| crystal | symmetry | case | theory | remark | result |
|---|---|---|---|---|---|
| PbNbNO2 | P4/mmm | at 3 GPa | MACE-MPA-0 (machine-learned potential) | - | mean atomic volume 14 Å³/atom |
| AgSbO₂ | No. 166 | - | SevenNet-l3i5 (machine-learned potential) | without LO-TO splitting | highest phonon wavenumber at q = 0 (without LO–TO splitting) 625 cm⁻¹ |